Computed values

According to DFT-LDA, hexagonal tantalum niobium tin selenide (Ta$_{2}$NbSn$_{3}$Se$_{6}$) (P$\bar{6}$2m) has a cell volume per atom of 22.3 Å3/atom.